Computed values

r2SCAN+rVV10 run on triclinic AuSb₂O₆ (space group P-1) finished: atomic volume = 11.9 A^3/atom
r²SCAN run on tetragonal Nb₂O₃ (space group P4) finished: atomic volume = 12.2 A^3/atom